{"compound": "Al5Sb3O3", "space_group": "Pmm2", "method": "DFT-PBEsol", "B_0 [GPa]": 60}
{"compound": "cubic MgCd3Se4", "space_group": "#215", "method": "DFT (r2SCAN)", "formation enthalpy [eV per atom]": -0.94}
{"compound": "tetragonal PtAg5", "space_group": "#123", "method": "DFT-PBEsol", "volume [Å³/atom]": 16.3}
{"compound": "orthorhombic TaRuIrCu", "space_group": "#47", "method": "hybrid DFT (HSE06)", "near-Fermi-level density of states (DOS, window half-width ≈ 0.2 eV) [states/eV per atom]": 0.712, "mean Fermi speed [10⁵ m/s]": 3.486}
{"compound": "BaMg3Te4", "space_group": "P63/mmc", "method": "DFT (r2SCAN)", "m_e* [m_e]": 0.36}
{"compound": "BeZnSe2", "space_group": "P-4m2", "system": "+2% uniaxial strain along [001]", "method": "B1WC", "calculated direct band gap [eV]": 3.277}
{"compound": "trigonal ScGaN2", "space_group": "#164", "method": "PET-OMAD-S (machine-learned potential)", "formation enthalpy [eV per atom]": -1.12}
{"compound": "ZnCd3S2Se2", "space_group": "R3m", "method": "hybrid DFT (HSE06)", "formation enthalpy [eV per atom]": -0.60}